Relaxed structures from a DFT study of these cases:
- an Al dangling bond (backed by three N) with added F near the interface of Si3N4 on the polar faces of Al0.25Ga0.75N
- an Al dangling bond (backed by three N) near the interface of Si3N4 on the polar faces of Al0.25Ga0.75N

They can include metastable forms and reference structures, such as a clean host or a free molecule. Learned potentials proposed many of the starting structures, and made any amorphous part.

A periodic cell (Al20FGa55H21N146Si50, charge +1), relaxed in HSE06:
293
Lattice="11.4786 0 0 -0.4415 11.4701 0 -0.3003 -0.2072 23.7841" pbc="T T T"
H 7.293 10.308 0.015
N 10.198 1.202 0.466
N 0.021 6.63 0.505
N 9.185 4.401 0.661
N 6.107 5.024 0.738
N 6.996 1.981 0.792
N 3.841 2.719 0.81
N 0.745 3.52 0.817
N 2.129 8.928 0.81
N 10.567 9.686 0.825
N 4.308 11.083 0.763
N 8.286 7.381 0.912
N 5.247 8.059 0.872
N 1.642 0.426 0.959
N 7.471 10.424 1
Ga 8.748 2.493 1.236
Ga 1.69 7.137 1.341
Ga 10.111 7.873 1.329
Al 9.248 10.972 1.313
Ga 6.543 0.275 1.417
Ga 3.372 0.889 1.433
Al 0.393 1.669 1.351
Ga 5.7 3.193 1.386
Ga 2.546 3.991 1.448
Ga 10.948 4.87 1.387
Ga 7.864 5.572 1.43
N 3.095 5.834 1.435
Al 4.87 6.295 1.443
Al 0.836 10.204 1.43
Ga 3.909 9.339 1.487
Ga 6.981 8.647 1.57
N 9.232 10.941 3.229
N 0.341 1.736 3.269
N 8.793 2.503 3.251
N 5.666 3.311 3.348
N 10.982 4.833 3.305
N 7.934 5.523 3.347
N 5.268 6.384 3.303
N 1.547 7.172 3.318
N 10.048 7.864 3.288
N 0.865 10.081 3.337
N 6.525 0.205 3.367
N 3.498 0.966 3.383
N 2.509 3.966 3.396
Al 2.817 5.809 3.383
N 3.881 9.323 3.406
N 6.948 8.667 3.469
Ga 1.69 0.447 3.91
Ga 10.089 1.227 3.939
Ga 7.001 1.996 3.927
Ga 10.543 9.652 3.928
Ga 3.907 2.769 3.988
Ga 0.765 3.48 3.974
Ga 9.244 4.258 3.953
Al 6.245 4.983 3.973
Ga -0.137 6.619 3.998
Ga 8.289 7.357 3.975
Al 2.135 8.829 3.998
Ga 7.466 10.451 3.976
Ga 4.344 11.143 4.025
Al 5.197 8.109 4.071
N 4.16 6.407 4.396
N 6.225 4.997 5.848
N 1.701 0.471 5.894
N 10.093 1.229 5.894
N 6.988 1.958 5.901
N 3.903 2.771 5.933
N 0.75 3.522 5.933
N 9.284 4.284 5.905
N 8.331 7.371 5.917
N 2.17 8.831 5.909
N 10.543 9.66 5.887
N 7.452 10.496 5.929
N -0.085 6.567 5.952
N 5.284 8.261 5.95
N 4.369 11.143 5.981
F 2.586 5.786 6.198
Ga 4.951 6.386 6.291
Al 6.555 0.218 6.54
Ga 8.76 2.496 6.522
Ga 5.693 3.262 6.548
Ga 7.94 5.559 6.516
Ga 7.034 8.704 6.541
Al 3.908 9.383 6.546
Ga 3.466 0.946 6.572
Ga 0.354 1.703 6.577
Ga 2.483 3.797 6.643
Al 10.977 4.799 6.553
Al 1.553 7.202 6.587
Ga 10.078 7.899 6.551
Ga 0.83 10.163 6.557
Ga 9.221 10.93 6.56
N 4.801 6.31 8.326
N 6.535 0.219 8.443
N 10.991 4.791 8.441
N 7.834 5.56 8.442
N 1.692 7.121 8.425
N 3.907 9.341 8.425
N 3.422 1.006 8.53
N 0.411 1.702 8.541
N 8.755 2.503 8.461
N 5.626 3.283 8.493
N 2.597 3.987 8.524
N 10.1 7.92 8.489
N 6.959 8.637 8.474
N 0.841 10.201 8.526
N 9.213 10.92 8.508
Al 6.092 5.046 9.014
Ga 8.312 7.364 9.04
Al 5.216 8.082 8.983
Ga 10.08 1.235 9.132
Ga 6.981 2 9.104
Al 3.909 2.747 9.138
Ga 9.19 4.308 9.05
Ga 3.026 5.829 9.06
Ga -0.068 6.604 9.069
Ga 2.148 8.881 9.142
Ga 7.428 10.417 9.109
Ga 4.314 11.136 9.082
Al 1.716 0.458 9.185
Ga 0.815 3.509 9.184
Ga 10.556 9.702 9.213
N 6.116 5.009 10.916
N 8.342 7.379 10.939
N 5.203 8.07 10.883
N 3.903 2.76 11.02
N 9.189 4.311 10.966
N 2.962 5.84 11.011
N -0.029 6.638 10.975
N 4.263 11.045 11.015
N 1.685 0.452 11.101
N 10.064 1.294 11.068
N 7.035 1.984 11.069
N 2.173 8.809 11.091
N 7.426 10.412 11.064
N 0.81 3.493 11.157
N 10.555 9.757 11.224
Ga 6.462 0.17 11.605
Al 8.782 2.577 11.594
Ga 5.67 3.237 11.634
Ga 10.956 4.863 11.556
Ga 7.849 5.618 11.586
Ga 4.776 6.27 11.554
Ga 10.091 7.904 11.623
Ga 6.971 8.59 11.56
Al 3.929 9.255 11.598
Ga 3.473 0.96 11.727
Al 0.348 1.699 11.672
Al 1.667 7.069 11.68
Ga 2.604 4.06 11.788
Ga 9.125 11.026 11.78
Ga 0.94 10.117 11.889
H 0.227 1.484 13.246
H 3.697 1.115 13.304
N 6.094 0.029 13.434
N 8.94 2.944 13.395
N 5.006 6.099 13.448
N 6.97 8.271 13.447
N 10.789 5.197 13.471
N 8.068 5.762 13.5
N 1.387 7.153 13.549
N 9.982 7.81 13.508
N 4.055 8.682 13.548
N 5.573 3.141 13.733
N 2.947 4.281 13.659
N 9.02 0.002 13.818
N 1.571 9.83 13.819
H -0.026 4.532 13.897
Si 9.144 4.564 13.944
H 4.262 9.615 13.938
H 6.542 3.397 13.952
Si 8.385 7.405 14.01
Si 5.483 7.608 14.041
Si -0.22 6.839 14.122
Si 4.549 4.651 14.217
H 0.449 2.645 14.314
Si 2.38 8.343 14.314
H 9.316 10.981 14.374
Si 5.613 1.356 14.465
Si 6.954 11.195 14.496
Si 8.842 1.726 14.579
N 0.554 3.388 15.012
Si 2.173 3.906 15.126
Si 0.899 10.605 15.115
N 7.264 1.389 15.161
N 1.529 0.806 15.383
N 10.674 10.654 15.533
N 9.2 4.313 15.609
N 3.372 2.746 15.706
N 8.455 7.85 15.716
N 4.661 0.477 15.774
N 10.103 1.838 15.775
N 5.683 7.652 15.751
N 6.583 10.177 15.788
N 4.699 4.84 15.947
N -0.389 6.79 15.871
Si 10.617 3.459 16.032
N 2.805 8.048 16.004
Si -0.093 0.809 16.139
Si 3.027 1.185 16.144
H 9.036 5.1 16.221
N 1.943 5.255 16.253
Si 7.028 8.588 16.29
Si 9.8 7.582 16.748
Si 4.369 7.933 16.744
Si 4.534 3.349 16.842
N 1.281 10.021 16.75
Si 5.266 10.867 16.776
H 6.413 2.06 16.924
Si 0.489 5.752 17.006
Si 3.436 5.398 17.053
Si -0.369 10.198 17.151
Si 2.508 9.163 17.444
N 4.239 9.578 17.377
N 11.069 4.217 17.472
N 5.688 2.364 17.58
H 6.809 6.051 17.693
N 2.591 1.361 17.789
N 10.296 8.914 17.789
N -0.143 0.313 17.862
N 9.401 6.432 17.943
N 4.048 6.707 17.95
N 6.845 0.121 18.029
N 7.077 8.769 18.004
N 3.495 4.012 18.061
H 2.02 0.629 18.183
N 0.603 6.746 18.441
H 8.755 2.146 18.509
Si 7.929 5.995 18.646
Si 7.367 10.361 18.728
Si 2.669 2.736 18.792
Si 10.066 3.892 18.908
Si 5.909 1.279 19.002
N 9.652 2.211 18.982
N 8.358 4.431 19.194
Si 10.567 6.517 19.226
N 2.11 8.846 19.183
Si 10.363 0.684 19.272
N 8.975 10.672 19.354
Si 10.107 9.298 19.487
Si 6.498 8.126 19.564
Si 4.273 6.284 19.665
N 4.98 -0.062 19.806
N 1.295 3.034 19.821
Si 1.604 7.268 19.78
N 10.934 4.983 19.939
N 3.799 2.304 19.987
N 5.425 4.911 20.026
N 2.564 5.864 20.129
N 7.493 6.861 20.097
N 4.892 7.928 20.119
N 6.389 2.485 20.219
N 9.895 7.776 20.171
N 6.638 9.754 20.167
Si 7.105 4.05 20.279
N 2.139 0.318 20.355
N -0.026 9.887 20.44
Si 1.718 10.063 20.419
Si 1.133 4.663 20.46
Si 3.771 0.735 20.642
Si 4.89 3.373 20.6
Si 4.783 9.742 20.646
Si 1.129 1.598 20.895
N 10.991 0.932 20.995
H -0.383 10.699 20.955
Si 8.684 7.375 21.312
H 0.153 8.227 21.346
N 0.695 7.364 21.398
N 3.14 9.887 21.518
Si 7.262 10.088 21.763
N 8.375 0.273 22.015
N 7.353 4.312 22.019
N 0.789 4.834 22.188
N 9.536 6.022 22.199
N 8.194 8.737 22.178
H 7.569 0.824 22.329
N 4.073 0.94 22.322
N 4.502 3.655 22.261
N 5.532 10.146 22.252
Si 9.813 1.248 22.362
N 1.668 2.296 22.386
N 10.113 3.031 22.368
H 5.47 6.138 22.385
Si -0.185 6.236 22.462
Si 8.961 4.398 22.671
Si 5.781 4.744 22.764
Si 4.054 10.828 22.794
Si 3.424 2.408 22.869
Si 0.362 3.344 22.872
H 5.003 7.951 23.642
H 1.896 8.74 23.574
H 10.227 9.463 23.587
H 7.92 7.354 23.689

A periodic cell (Al20FGa55H21N146Si50, charge -1), relaxed in HSE06:
293
Lattice="11.4786 0 0 -0.4415 11.4701 0 -0.3003 -0.2072 23.7841" pbc="T T T"
H 7.329 10.281 0.025
N 10.204 1.199 0.476
N 0.019 6.631 0.505
N 9.174 4.409 0.671
N 6.106 5.012 0.737
N 4.315 11.108 0.744
N 7.002 1.979 0.785
N 3.836 2.724 0.825
N 0.757 3.525 0.837
N 2.125 8.908 0.811
N 10.57 9.682 0.839
N 3.105 5.815 0.893
N 8.298 7.374 0.924
N 5.246 8.048 0.879
N 1.642 0.415 0.959
N 7.479 10.411 1.013
Ga 8.747 2.5 1.25
Ga 1.778 7.049 1.332
Ga 10.134 7.86 1.343
Al 9.258 10.964 1.336
Ga 6.551 0.274 1.42
Ga 3.366 0.905 1.443
Al 0.415 1.679 1.366
Ga 5.697 3.188 1.397
Ga 10.953 4.873 1.395
Ga 7.833 5.573 1.446
Al 4.772 6.261 1.417
Al 0.854 10.184 1.44
Ga 2.593 4.123 1.464
Ga 3.908 9.353 1.453
Ga 6.969 8.623 1.567
N 9.233 10.935 3.248
N 0.366 1.757 3.28
N 8.8 2.51 3.256
N 10.953 4.827 3.307
N 4.904 6.265 3.284
N 1.619 7.084 3.267
N 10.069 7.848 3.3
N 3.926 9.444 3.336
N 0.877 10.066 3.344
N 6.551 0.219 3.368
N 3.49 0.991 3.385
N 5.677 3.302 3.356
N 2.583 4.086 3.408
N 7.848 5.536 3.368
N 6.923 8.61 3.469
Ga 1.697 0.437 3.925
Ga 10.107 1.239 3.946
Ga 7.01 2.01 3.934
Al 3.049 5.89 3.942
Ga 10.561 9.641 3.939
Ga 3.902 2.782 3.994
Ga 0.818 3.529 3.967
Ga 9.209 4.278 3.956
Al 6.106 5.042 3.955
Ga -0.067 6.602 3.973
Ga 8.306 7.344 3.986
Al 5.149 8.067 4.029
Al 2.188 8.808 4.002
Ga 7.449 10.423 3.977
Ga 4.354 11.179 4.014
F 3.461 7.565 4.6
N 1.689 0.47 5.904
N 10.095 1.228 5.902
N 6.991 1.957 5.911
N 3.899 2.733 5.941
N 0.766 3.532 5.928
N 9.253 4.297 5.911
N 6.11 5.038 5.857
N 2.975 5.75 5.936
N -0.03 6.555 5.94
N 8.349 7.356 5.927
N 10.526 9.656 5.895
N 7.43 10.462 5.933
N 5.267 8.148 5.962
N 2.112 8.899 5.965
N 4.373 11.129 5.983
Al 6.547 0.209 6.533
Ga 8.762 2.498 6.516
Ga 5.667 3.258 6.532
Al 10.987 4.801 6.524
Ga 7.872 5.558 6.497
Ga 4.77 6.316 6.526
Al 1.726 7.088 6.507
Ga 10.124 7.871 6.532
Ga 7.007 8.65 6.531
Al 3.897 9.361 6.534
Ga 9.209 10.92 6.546
Ga 3.456 0.951 6.562
Ga 0.38 1.737 6.56
Ga 2.561 4.007 6.558
Ga 0.815 10.163 6.57
N 6.537 0.213 8.445
N 10.993 4.788 8.428
N 7.828 5.551 8.441
N 1.724 7.092 8.404
N 3.924 9.329 8.433
N 3.423 0.994 8.537
N 0.414 1.699 8.541
N 8.758 2.5 8.464
N 5.631 3.28 8.5
N 2.606 3.985 8.523
N 4.83 6.309 8.496
N 10.11 7.909 8.484
N 6.964 8.629 8.482
N 9.211 10.916 8.506
N 0.836 10.2 8.553
Ga 9.199 4.309 9.029
Ga -0.038 6.601 9.031
Ga 8.321 7.355 9.023
Al 5.23 8.087 9.025
Ga 10.088 1.234 9.114
Ga 6.981 1.997 9.091
Al 3.9 2.747 9.114
Ga 0.837 3.509 9.144
Al 6.108 5.029 9.055
Ga 3.022 5.805 9.088
Ga 2.15 8.86 9.107
Ga 7.431 10.41 9.094
Ga 4.311 11.131 9.068
Al 1.717 0.457 9.18
Ga 10.556 9.693 9.197
N 8.346 7.376 10.936
N 5.213 8.083 10.922
N 3.906 2.759 11.017
N 9.195 4.311 10.958
N 6.13 4.997 10.953
N 2.963 5.839 11.043
N -0.02 6.639 10.959
N 4.265 11.046 11.015
N 1.691 0.457 11.111
N 10.068 1.294 11.061
N 7.039 1.978 11.068
N 0.814 3.494 11.145
N 2.175 8.806 11.084
N 7.432 10.411 11.061
N 10.555 9.754 11.223
Ga 10.966 4.864 11.53
Ga 6.466 0.165 11.595
Al 8.786 2.577 11.579
Ga 5.673 3.227 11.631
Ga 7.861 5.616 11.585
Ga 4.782 6.27 11.553
Ga 10.098 7.898 11.608
Ga 6.983 8.592 11.563
Al 3.925 9.261 11.597
Ga 3.482 0.965 11.714
Al 0.35 1.708 11.658
Al 1.669 7.07 11.675
Ga 2.603 4.057 11.78
Ga 9.131 11.026 11.759
Ga 0.942 10.116 11.865
H 0.222 1.505 13.237
H 3.75 1.131 13.303
N 6.093 0.018 13.428
N 8.939 2.945 13.388
N 10.791 5.199 13.459
N 8.073 5.765 13.502
N 5.006 6.101 13.455
N 9.983 7.811 13.501
N 6.973 8.273 13.454
N 1.385 7.155 13.551
N 4.051 8.684 13.556
N 5.568 3.14 13.737
N 2.945 4.279 13.659
N 9.015 0.007 13.816
N 1.57 9.831 13.819
H -0.022 4.534 13.879
Si 9.149 4.564 13.932
H 4.258 9.618 13.944
H 6.537 3.392 13.956
Si 8.388 7.407 14.008
Si 5.482 7.611 14.039
Si -0.222 6.839 14.116
Si 4.545 4.652 14.213
H 0.446 2.648 14.304
Si 2.377 8.346 14.313
Si 5.593 1.35 14.446
H 9.312 10.985 14.367
Si 6.95 11.198 14.492
Si 8.834 1.727 14.57
N 0.551 3.387 15.009
N 7.252 1.393 15.149
Si 2.169 3.908 15.123
Si 0.894 10.603 15.112
N 1.522 0.805 15.377
N 10.67 10.653 15.534
N 9.201 4.316 15.6
N 3.363 2.745 15.704
N 8.456 7.856 15.715
N 4.652 0.474 15.77
N 10.096 1.839 15.768
N 5.681 7.657 15.752
N 6.58 10.182 15.787
N 4.691 4.841 15.945
N -0.395 6.791 15.867
Si 10.614 3.459 16.024
N 2.8 8.048 16.006
Si -0.1 0.81 16.135
Si 3.019 1.184 16.141
H 9.043 5.108 16.206
N 1.936 5.258 16.249
Si 7.026 8.593 16.288
Si 9.799 7.586 16.748
Si 4.366 7.934 16.744
Si 4.524 3.351 16.837
N 1.279 10.025 16.751
Si 5.262 10.871 16.775
H 6.404 2.063 16.913
Si 0.482 5.754 17.005
Si 3.429 5.402 17.051
Si -0.371 10.203 17.153
Si 2.503 9.163 17.446
N 4.235 9.58 17.374
N 11.064 4.217 17.464
N 5.68 2.366 17.569
H 6.81 6.056 17.684
N 2.576 1.366 17.781
N 10.292 8.919 17.788
N -0.15 0.319 17.86
N 9.398 6.435 17.941
N 4.045 6.709 17.948
N 6.836 0.129 18.026
N 7.074 8.776 18.002
N 3.484 4.014 18.053
H 2.018 0.632 18.187
N 0.597 6.752 18.436
H 8.736 2.148 18.538
Si 7.925 5.997 18.644
Si 7.36 10.369 18.726
Si 2.666 2.738 18.79
Si 10.057 3.897 18.901
Si 5.89 1.289 19.001
N 9.649 2.215 18.975
N 8.351 4.433 19.186
Si 10.563 6.52 19.228
N 2.102 8.848 19.181
Si 10.361 0.691 19.279
N 8.97 10.68 19.349
Si 10.099 9.303 19.488
Si 6.495 8.133 19.565
Si 4.269 6.283 19.668
N 4.97 -0.06 19.794
N 1.299 3.037 19.823
Si 1.596 7.268 19.785
N 10.928 4.983 19.925
N 3.822 2.296 19.953
N 5.42 4.909 20.01
N 2.558 5.866 20.12
N 7.489 6.864 20.091
N 4.888 7.932 20.113
N 6.395 2.488 20.21
N 9.884 7.781 20.166
N 6.634 9.761 20.163
N 2.131 0.328 20.347
Si 7.104 4.055 20.285
N -0.031 9.895 20.432
Si 1.715 10.071 20.418
Si 1.12 4.662 20.468
Si 3.765 0.739 20.64
Si 4.892 3.372 20.6
Si 4.777 9.751 20.645
Si 1.123 1.606 20.906
H -0.388 10.707 20.95
N 10.986 0.937 20.997
Si 8.68 7.373 21.316
H 0.141 8.221 21.339
N 0.683 7.36 21.385
N 3.137 9.904 21.506
Si 7.254 10.098 21.765
N 8.374 0.278 22.024
N 7.349 4.315 22.017
N 4.503 3.649 22.249
N 0.761 4.829 22.174
N 9.529 6.024 22.191
N 8.185 8.743 22.164
N 5.525 10.163 22.239
N 4.065 0.958 22.309
H 7.576 0.818 22.376
Si 9.812 1.253 22.39
N 1.666 2.303 22.39
N 10.109 3.032 22.381
H 5.475 6.131 22.374
Si -0.186 6.236 22.487
Si 8.953 4.4 22.686
Si 5.769 4.742 22.781
Si 4.054 10.852 22.794
Si 3.421 2.423 22.893
Si 0.368 3.352 22.901
H 4.996 7.899 23.646
H 1.882 8.704 23.576
H 10.235 9.462 23.601
H 7.936 7.329 23.7

A periodic cell (Al20FGa55H21N146Si50, charge -1), relaxed in HSE06:
293
Lattice="11.4786 0 0 -0.4415 11.4701 0 -0.3003 -0.2072 23.7841" pbc="T T T"
H 7.283 10.325 0.012
N 10.199 1.201 0.459
N 0.04 6.635 0.514
N 9.175 4.409 0.664
N 6.997 1.979 0.789
N 3.839 2.711 0.821
N 0.755 3.518 0.82
N 6.098 5.022 0.752
N 2.127 8.902 0.828
N 10.566 9.691 0.806
N 4.309 11.076 0.766
N 1.645 0.409 0.925
N 3.109 5.807 0.926
N 8.296 7.371 0.896
N 5.245 8.049 0.895
N 7.471 10.423 0.997
Ga 8.745 2.503 1.249
Al 0.412 1.667 1.339
Ga 10.13 7.869 1.304
Al 9.252 10.971 1.313
Ga 6.541 0.277 1.428
Ga 3.363 0.892 1.433
Ga 5.694 3.19 1.396
Ga 2.588 4.098 1.443
Ga 10.955 4.871 1.381
Ga 7.84 5.573 1.442
Al 4.771 6.272 1.433
Ga 1.796 7.05 1.357
Al 0.844 10.187 1.417
Ga 6.986 8.632 1.538
Ga 3.899 9.328 1.496
N 0.358 1.732 3.24
N 8.798 2.524 3.25
N 10.083 7.862 3.248
N 9.223 10.942 3.225
N 5.669 3.322 3.348
N 10.972 4.847 3.28
N 4.851 6.333 3.338
N 1.737 7.108 3.335
N 0.864 10.068 3.321
N 6.527 0.21 3.37
N 3.494 0.951 3.374
N 2.585 4.05 3.376
N 7.839 5.548 3.36
N 6.947 8.62 3.44
N 3.895 9.319 3.416
Ga 1.688 0.437 3.92
Ga 10.101 1.244 3.937
Ga 7.005 2.018 3.935
Ga 0.806 3.502 3.935
Al 3.063 5.832 3.895
Ga -0.049 6.63 3.949
Ga 10.544 9.651 3.924
Ga 3.907 2.755 3.983
Ga 9.226 4.296 3.966
Al 6.1 5.058 3.97
Ga 8.33 7.348 3.973
Al 5.217 8.078 4.01
Al 2.135 8.835 4.006
Ga 7.453 10.437 3.969
Ga 4.343 11.14 4.038
N 0.772 3.453 5.847
N 3.089 5.85 5.774
N -0.124 6.651 5.843
N 1.704 0.433 5.889
N 10.087 1.223 5.887
N 7.001 1.96 5.902
N 3.919 2.73 5.92
N 9.288 4.311 5.911
N 6.136 5.037 5.854
N 8.309 7.373 5.907
N 5.198 8.139 5.887
N 2.16 8.821 5.905
N 10.525 9.679 5.874
N 7.419 10.459 5.919
N 4.37 11.121 5.985
Al 6.548 0.216 6.529
Ga 0.387 1.714 6.536
Ga 8.78 2.518 6.514
Ga 5.678 3.26 6.532
Ga 2.582 4.04 6.503
Al 11.069 4.833 6.549
Ga 7.9 5.557 6.499
Ga 4.795 6.321 6.497
Al 1.695 7.016 6.519
Ga 10.086 7.901 6.511
Ga 6.965 8.651 6.505
Al 3.883 9.351 6.525
Ga 0.837 10.121 6.547
Ga 9.204 10.927 6.541
Ga 3.456 0.957 6.564
F 1.232 5.359 7.195
N 6.54 0.217 8.437
N 7.807 5.56 8.438
N 3.933 9.345 8.419
N 3.431 0.994 8.531
N 0.415 1.707 8.522
N 8.748 2.495 8.46
N 5.642 3.279 8.496
N 2.66 3.965 8.526
N 10.897 4.776 8.499
N 4.821 6.321 8.47
N 1.741 7.202 8.461
N 10.097 7.921 8.468
N 6.942 8.63 8.454
N 0.841 10.216 8.527
N 9.209 10.921 8.497
Al 6.092 5.038 9.047
Ga -0.04 6.613 9.035
Ga 8.312 7.36 9.013
Al 5.217 8.091 9.027
Ga 10.091 1.245 9.104
Ga 6.984 1.995 9.09
Al 3.917 2.741 9.123
Ga 0.842 3.531 9.123
Ga 9.153 4.303 9.059
Ga 3.006 5.822 9.085
Ga 2.163 8.911 9.141
Ga 7.428 10.409 9.081
Ga 4.319 11.135 9.063
Al 1.716 0.471 9.164
Ga 10.56 9.697 9.18
N 6.117 5.004 10.948
N 8.337 7.382 10.929
N 5.207 8.088 10.922
N 3.912 2.756 11.027
N 9.166 4.312 10.988
N 2.958 5.847 11.047
N -0.028 6.652 10.966
N 4.269 11.05 11.011
N 1.69 0.464 11.101
N 10.067 1.301 11.055
N 7.038 1.978 11.069
N 0.815 3.501 11.139
N 2.18 8.832 11.111
N 7.43 10.412 11.05
N 10.556 9.76 11.213
Ga 10.955 4.869 11.511
Ga 6.467 0.168 11.592
Al 0.351 1.718 11.648
Al 8.78 2.576 11.589
Ga 5.674 3.231 11.633
Ga 7.846 5.624 11.59
Ga 4.772 6.273 11.555
Ga 10.091 7.906 11.604
Ga 6.979 8.596 11.562
Al 3.929 9.272 11.612
Ga 3.482 0.966 11.713
Al 1.664 7.084 11.671
Ga 9.133 11.03 11.742
Ga 2.601 4.06 11.773
Ga 0.938 10.13 11.871
H 0.225 1.508 13.229
H 3.744 1.118 13.307
N 6.095 0.014 13.427
N 8.937 2.941 13.397
N 10.788 5.201 13.452
N 8.068 5.769 13.508
N 5.005 6.102 13.458
N 9.981 7.816 13.5
N 6.972 8.277 13.456
N 1.384 7.159 13.552
N 4.053 8.687 13.566
N 5.57 3.138 13.74
N 2.947 4.276 13.66
N 9.014 0.007 13.816
N 1.57 9.836 13.828
H -0.023 4.536 13.866
Si 9.148 4.566 13.928
H 6.539 3.389 13.961
Si 8.387 7.41 14.008
Si 5.483 7.611 14.042
H 4.261 9.618 13.958
Si -0.224 6.84 14.109
Si 4.546 4.65 14.213
H 0.445 2.651 14.299
Si 2.375 8.348 14.315
Si 5.593 1.346 14.444
H 9.313 10.982 14.36
Si 6.95 11.194 14.491
Si 8.833 1.723 14.576
N 0.551 3.386 15.008
Si 2.17 3.904 15.121
Si 0.895 10.606 15.119
N 7.25 1.387 15.154
N 1.522 0.808 15.385
N 10.671 10.654 15.539
N 9.203 4.321 15.598
N 3.364 2.743 15.709
N 8.457 7.857 15.717
N 4.653 0.47 15.771
N 10.094 1.839 15.775
N 5.682 7.653 15.756
N 6.581 10.18 15.79
N 4.695 4.837 15.948
N -0.393 6.791 15.865
Si 10.614 3.461 16.02
N 2.8 8.049 16.01
Si -0.101 0.812 16.139
Si 3.021 1.182 16.144
H 9.051 5.116 16.201
N 1.94 5.253 16.252
Si 7.027 8.59 16.289
Si 9.801 7.585 16.746
Si 4.366 7.932 16.746
Si 4.527 3.347 16.838
N 1.28 10.028 16.758
Si 5.263 10.868 16.775
H 6.403 2.053 16.915
Si 0.485 5.753 17.001
Si 3.433 5.396 17.053
Si -0.369 10.204 17.156
Si 2.505 9.162 17.446
N 4.238 9.577 17.379
N 11.064 4.216 17.463
N 5.682 2.36 17.574
H 6.809 6.055 17.69
N 2.589 1.358 17.788
N 10.295 8.917 17.789
N -0.148 0.318 17.864
N 9.399 6.434 17.941
N 4.047 6.705 17.95
N 6.84 0.124 18.03
N 7.076 8.772 18.005
N 3.491 4.009 18.059
H 2.028 0.624 18.191
N 0.6 6.749 18.435
H 8.743 2.146 18.521
Si 7.928 5.997 18.645
Si 7.362 10.364 18.728
Si 2.671 2.733 18.793
Si 10.059 3.894 18.9
Si 5.899 1.284 19.004
N 9.647 2.213 18.977
N 8.352 4.433 19.191
Si 10.567 6.517 19.224
N 2.107 8.845 19.183
Si 10.36 0.688 19.278
N 8.971 10.676 19.352
Si 10.103 9.3 19.487
Si 6.498 8.128 19.566
Si 4.27 6.28 19.667
N 4.976 -0.062 19.804
N 1.297 3.032 19.818
Si 1.6 7.265 19.783
N 10.93 4.981 19.925
N 3.814 2.296 19.974
N 5.421 4.908 20.018
N 2.56 5.861 20.12
N 7.494 6.863 20.095
N 4.891 7.927 20.117
N 6.395 2.488 20.215
N 9.893 7.777 20.166
N 6.635 9.757 20.166
Si 7.103 4.057 20.287
N 2.137 0.319 20.354
N -0.029 9.891 20.436
Si 1.717 10.063 20.421
Si 1.123 4.659 20.462
Si 3.77 0.733 20.649
Si 4.893 3.37 20.606
Si 4.781 9.745 20.648
Si 1.127 1.6 20.901
H -0.385 10.706 20.95
N 10.988 0.935 20.994
Si 8.689 7.373 21.314
H 0.148 8.221 21.341
N 0.693 7.361 21.389
N 3.139 9.891 21.513
Si 7.259 10.093 21.763
N 8.371 0.277 22.012
N 7.348 4.322 22.021
N 0.77 4.827 22.171
N 9.542 6.027 22.199
N 8.196 8.743 22.163
N 5.529 10.151 22.247
N 4.069 0.94 22.323
N 4.509 3.643 22.259
H 7.57 0.82 22.351
Si 9.809 1.254 22.378
N 1.671 2.299 22.383
N 10.108 3.033 22.369
H 5.467 6.133 22.382
Si -0.17 6.237 22.487
Si 8.957 4.402 22.68
Si 5.766 4.745 22.788
Si 4.052 10.829 22.805
Si 3.424 2.411 22.89
Si 0.369 3.348 22.887
H 1.901 8.692 23.593
H 10.228 9.482 23.568
H 7.927 7.318 23.673
H 4.973 7.906 23.661
